Calculated properties

LaYPd<sub>5</sub>Ga<sub>2</sub> in P4/mmm by r²SCAN → bulk modulus B 113 GPa
MgZr<sub>2</sub>Ni<sub>9</sub> in P4/mmm by r²SCAN → bulk modulus B 173 GPa
Sc3RhInAl2Ge2 in Amm2 by r²SCAN → bulk modulus B 108 GPa
RuO<sub>2</sub>F in Pnna by r²SCAN → bulk modulus B 54 GPa
Li<sub>2</sub>MnSnS<sub>4</sub> in Pc by r²SCAN → bulk modulus B 39 GPa
Sr<sub>4</sub>Bi<sub>2</sub>N in I4/mmm by r2SCAN+rVV10 → bulk modulus B 40 GPa
BaSrCa<sub>6</sub> in P-6m2 by r²SCAN → bulk modulus B 15 GPa
SrZn<sub>2</sub>Ga<sub>2</sub> in I4/mmm by r²SCAN → bulk modulus B 61 GPa
Sr<sub>2</sub>SnS<sub>4</sub> in Cmmm by r2SCAN+rVV10 → bulk modulus B 44 GPa
ScFeAl4 in Pmma by r²SCAN → bulk modulus B 98 GPa
Y3CuIn5 in P-62m by r²SCAN → bulk modulus B 70 GPa
Y<sub>4</sub>ScSe<sub>5</sub> in I4/mmm by r²SCAN → bulk modulus B 84 GPa
BiAuIn<sub>4</sub>Se<sub>8</sub> in R3m by r2SCAN+rVV10 → bulk modulus B 63 GPa
VMn<sub>2</sub>NiP<sub>2</sub> in Pmc2<sub>1</sub> by r²SCAN → bulk modulus B 118 GPa
La<sub>3</sub>ZnIn in Cmcm by r²SCAN → bulk modulus B 39 GPa
LaYPt<sub>4</sub>In<sub>2</sub> in P-6m2 by r²SCAN → bulk modulus B 120 GPa
CrMnSi2 in P21 by r²SCAN → bulk modulus B 198 GPa
Y<sub>4</sub>AlTe<sub>3</sub> in Cmmm by r2SCAN+rVV10 → bulk modulus B 60 GPa
C<sub>6</sub>H<sub>4</sub>CdN<sub>4</sub>S<sub>2</sub> in P2<sub>1</sub>/m by r2SCAN+rVV10 → bulk modulus B 12 GPa
Ba<sub>2</sub>Au<sub>3</sub>Ga in Pmm2 by r²SCAN → bulk modulus B 49 GPa
TiIrS<sub>4</sub> in P2/m by r2SCAN+rVV10 → bulk modulus B 48 GPa
Ca<sub>2</sub>Mg<sub>5</sub>Si<sub>8</sub>O<sub>22</sub>F<sub>2</sub> in C2/m by r²SCAN → bulk modulus B 88 GPa
BaBi2O4 in C2/m by r2SCAN+rVV10 → bulk modulus B 29 GPa
NaBaPdH3 in P63/mmc by r²SCAN → bulk modulus B 38 GPa